Computed values

HSE06 hybrid DFT run on interstitial F in amorphous Ga-Zn oxide (Ga:Zn = 1:2), at a site where it rests at charge -1 as a fluoride ion, with F bonded to Ga at 1.95 Å, Zn at 2.09 Å, Zn at 2.41 Å, Fermi level at the conduction band minimum, against ½F2 (remark: a learned potential made the glass; not checked against measurements; one site in one model) finished: formation energy (charge -1) = -3.71 eV
r²SCAN+rVV10 run on clean Mo(110), reaction MoOF4 → MoOF3* + F* at a full inhibitor layer of bis(dimethylamino)dimethylsilane (bound by SiMe2(NMe2)2 → SiC6H17N2* + ½ H2; 2.0 per nm²), supercell area of 1.54 nm² (remark: not checked against measurements; the inhibitors move aside, over an unknown barrier) finished: transition-state energy (relative to the separated reactants) = -3.69 eV, activation barrier (from the adsorbed state) = 0.32 eV, reaction energy (from the separated reactants to the adsorbed products) = -4.15 eV
B2GP-PLYP-D3(BJ)//ωB97X-D3(BJ) run on the gas-phase dissociative electron attachment e⁻ + TiMeF → TiF⁻ + CH3 (remark: not checked against measurements) finished: thermochemical threshold energy at 0 K = 1.80 eV
rev-vdW-DF2 run on dissociation of SiOC(CH3)(CHC(CH3)(O))* into acac* and Si* on Ru(10-11), acac: acetylacetonate (remark: this method missed its lab check) finished: activation barrier from the adsorbed reactant = 1.00 eV
binary-encounter-Bethe (BEB) theory on Hartree-Fock orbitals with an ωB97M-V threshold run on gaseous Co(SiCl3), name: (trichlorosilyl)cobalt (remark: not checked against measurements; Hartree-Fock's electronic state may differ from DFT's) finished: total electron-impact ionization cross section at 70 eV = 15.7 Å², total electron-impact ionization cross section at 100 eV = 15.3 Å², total electron-impact ionization cross section at 200 eV = 12.3 Å², total electron-impact ionization cross section at 500 eV = 7.38 Å², total electron-impact ionization cross section at 1000 eV = 4.54 Å²
HSE06 hybrid DFT run on tetragonal (P42/nmc) HfO2 with Zr on 50% of the cation sites, with the dopants filling adjacent cation planes in turn, normal to the polar phase's a axis, stress-free, Hf16Zr16O64 cell (remark: not checked against measurements) finished: mean optical permittivity = 4.60
HSE06 hybrid DFT run on H interstitial near the amorphous HfO2/amorphous In3GaZn2O8 interface, z = 3.0 Å into a-In3GaZn2O8 (z = 0 at interface 1), nearest bonded atoms 1 O at q = +1 and 2 O at q = -1 (remark: one site in one model) finished: net spin moment (charge state +1) = 0.00 μB, length of the H atom's shortest bond, to O (charge state +1) = 1.016 Å, intrinsic atomic orbital (IAO) charge of the H atom (charge state +1) = 0.36 e
RPBE//rev-vdW-DF2 run on surface step SiH4* + F* ⟶ SiH3* + HF* on TaSi2(10-12) terminated by Si (remark: not checked against measurements) finished: reaction energy (each species adsorbed separately) = 0.78 eV